DFT results

Ba$_{2}$Li$_{2}$O$_{3}$ (space group No. 139) by r2SCAN -> atomic volume 17 Å³/atom
Li$_{3}$Ni$_{2}$O$_{6}$Ru (space group No. 70) by r2SCAN+U -> mass per unit volume 5.15 g cm⁻³, energy above the lowest-energy combination of other phases -3 meV atom⁻¹
Cs$_{3}$Sb$_{2}$Br$_{9}$ (caesium antimony bromide) (space group No. 164), gap: HSE06, wavelength: 589, thickness: 500 by r2SCAN with spin-orbit coupling, by independent particles and with the shift to HSE06's gap, at 589 nm -> SOC-included sub-direct-gap refractive index at 589 nm 2.39, optical birefringence at λ = 589 nm (spin-orbit interaction included, provided ħω is below the direct bandgap) 0.001
Al$_{2}$FeY (space group No. 63) by r2SCAN -> elastic shear modulus 51 GPa, Young's modulus (Y) 128 GPa